First-principles data

Task: estimate the DFT-r2SCAN result for an O atom (neighbours Zn at 1.95 Å (which has 4 O), Ga at 1.95 Å (5 O), In at 2.15 Å (5 O), Zn at 2.22 Å (4 O); 2.44 Å from the defect) at interstitial H (charge 0; as H on metal; nearest metals Zn at 1.6 Å, In at 2.0 Å, Zn at 2.5 Å, Zn at 2.7 Å and Ga at 3.0 Å) in non-crystalline InGaZnO₄ (remark: a learned potential made the glass; the structure isn't a minimum in HSE06; this form is never the stable one in HSE06).
Answer: isotropic ¹⁷O hyperfine coupling -31.7 MHz, principal ¹⁷O hyperfine value (smallest in size) -14.2 MHz, principal ¹⁷O hyperfine value (middle in size) -14.5 MHz and principal ¹⁷O hyperfine value (largest in size) -66.6 MHz

Q: What does transition-state theory on optB88-vdW//r2SCAN+rVV10 give for the reaction O-H* + Ru(EtCp)2 → O-Ru(EtCp)* + EtCpH (Ru(EtCp)2 = bis(ethylcyclopentadienyl)ruthenium) at a full inhibitor layer of (dimethylamino)trimethylsilane (bound by SiMe3(NMe2) + H* → SiC3H9* + C2H7N; 2.5 per nm²), less one molecule per cell, on hydroxylated α-cristobalite SiO₂(101) (4.9 single silanols/nm²) (1.63 nm² cell, gas at 10 Pa) (remark: not checked against measurements; from a constrained structure, not a true saddle; with estimated vibrations)?
A: The Arrhenius activation energy of the reaction from the adsorbed state (250 °C) is 2.30 eV, the log10 of the rate constant of the reaction from the adsorbed state in s⁻¹ (250 °C) is -11.1, the log10 of the reverse rate constant in s⁻¹ (250 °C) is 4.1 and the log10 of the reaction probability per collision (250 °C) is -19.7.